Computed values

lithium scandium bismuth oxide LiSc2BiO6 [R3] / BEEF-vdW / c44: 51.34 GPa / isotropic Poisson ratio (VRH): 0.280 / longitudinal wave speed c_L in a polycrystal: 5.821 km s⁻¹ / shear sound speed (polycrystalline): 3.218 km s⁻¹ / Debye temperature from elastic constants: 458.8 K
lanthanum nickel germanide LaNi2Ge [R-3m] / PET-OMat-S (machine-learned potential) / volume: 18 Å³/atom
Zn3Mg2Se4Te [R3m] / r²SCANh / theoretical direct band gap: 1.660 eV
LuGe2NbO8 [I-4] / PET-MAD-S 1.6+D3(BJ) (machine-learned potential) / polycrystalline shear modulus in the Voigt-Reuss-Hill approximation: 87.11 GPa / Hill-averaged Young's modulus: 229.3 GPa / c11: 398.7 GPa / c12: 169.6 GPa / c13: 125.1 GPa / c33: 279.4 GPa